First-principles data

According to PET-MAD-S 1.6 (machine-learned potential), a sheet of Hf2Zr2SeS3Te4 has a mixing enthalpy ΔH_mix with respect to HfZrSe2Te2 and HfZrS2Te2 in the same 2D structure of 0.240 meV per atom.
At the r²SCAN level, a sheet of Hf2Zr2Se3STe4 shows a mixing enthalpy ΔH_mix with respect to HfZrSe2Te2 and HfZrS2Te2 in the same 2D structure of -0.220 meV per atom.
At the GGA-PBEsol level, a sheet of HfZrSeSTe2 shows a mixing enthalpy ΔH_mix with respect to HfZrSe2Te2 and HfZrS2Te2 in the same 2D structure of 2.205 meV per atom.